{"compound": "clean (010) surface of β-Ga2O3", "system": "surface Ga atom (bonded to 3 O, and to Cl of the adsorbate; 0.2 Å below the adsorbate-free surface's top heavy atom) beside reacted AlMe2Cl (split into CH3AlCl (on Ga and O) and CH3 (on Ga)), adsorbed at an areal density of 0.73/nm²", "method": "PBEsol ΔSCF on r2SCAN+rVV10 geometries", "remark": "its lab check passed, but had no case like this; the surface is metastable, as it has a lower form; its calibration, in a metal, may not carry over; other products may be lower", "E_B(Ga 2p3/2) (adsorbate-free surface E_vac = 0, calibrated to one experimental line) [eV]": 1123.06}